First-principles data

Q: What does LDA give for AlBN2 in P-4m2, #115?
A: The electron effective mass is 0.42 m_e.

Q: What does PBEsol give for TlCdInCl6 in P312 (remark: doubtful)?
A: The electron effective mass is 0.70 m_e.

Q: What does vdW-DF2 give for Li2ZnSnSeTe3 in Cm, #8 (remark: doubtful: the gap is so narrow that the bands may be inverted)?
A: The electron effective mass is 0.21 m_e.

Q: What does PBEsol give for Li2GaScO4 in I-4?
A: The electron effective mass is 0.54 m_e.

Task: estimate the AM05 result for AlNbO4 in F-43m.
Answer: electron effective mass 2.34 m_e

Q: What does TASK give for AgInSe2O8 in C2/m, #12?
A: The electron effective mass is 0.48 m_e.

Q: What does r2SCAN+SOC give for CaTlSbBr3Cl3 in P1 (remark: doubtful)?
A: The electron effective mass is 0.97 m_e.

Task: estimate the r2SCAN+D3(BJ) result for In2Al4Se5S in Cm, #8 (remark: doubtful).
Answer: electron effective mass 0.36 m_e

Q: What does r2SCAN give for La2InFeO6 in R-3, #148 (remark: not the ground state; doubtful)?
A: The electron effective mass is 4.10 m_e.

Q: What does r2SCAN give for K3Ag3Bi2 in R-3m, #166?
A: The electron effective mass is 0.25 m_e.

Q: What does HSEsol give for Al3Ga2P3Se3 in Pmm2, #25?
A: The electron effective mass is 0.37 m_e.

Q: What does PBEsol give for Na5LiO6 in R32, #155?
A: The electron effective mass is 0.61 m_e.

Task: estimate the rVV10 result for Lu3BiO4Br4 in I4mm.
Answer: electron effective mass 0.47 m_e

Task: estimate the rVV10 result for HfTh2O3I6 in Cm.
Answer: electron effective mass 0.64 m_e

Task: estimate the PBEsol result for Rb2SnBrI3 in Immm, #71.
Answer: electron effective mass 0.12 m_e

Q: What does LDA give for HgSbOSe in C2?
A: The electron effective mass is 0.27 m_e.